Calculated properties

According to GFN1-xTB (tight binding), the neutral Hᵢ defect in SnSi₉C₂ in Cm, #8 (calculated in a cell of 36 atoms) has a mean density of states in a window of roughly ±0.4 eV centred on E_F of 0.196 states/eV per atom.
At the DFT-PBE level, Cu₄Sc₃Y in Im-3m, #229 shows a mean density of states in a window of roughly ±0.4 eV centred on E_F of 0.806 states/eV per atom, a shear modulus (VRH average) of 37.66 GPa, a Hill Young's modulus E_H of 98.08 GPa, a highest Γ-point phonon frequency of the simulation cell of 203.7 1/cm and a formation energy referenced to the Pm-3m phases of YCu and ScCu of 23.30 meV atom⁻¹.
According to LAK, B substituting for C (site 1 of 2) in Pb4C3Ge in P-4m2 (8.33% B) (remark: doubtful: the average over energy may be far from the value at the Fermi level itself, and can even change the other way) has a mean density of states in a window of roughly ±0.4 eV centred on E_F of 0.154 states/eV per atom.
According to LDA (VWN), MoTaSe₂Te₂ in P3m1, #156 (at a (0001) biaxial strain of +1.2%) has a mean density of states in a window of roughly ±0.4 eV centred on E_F of 0.420 states/eV per atom.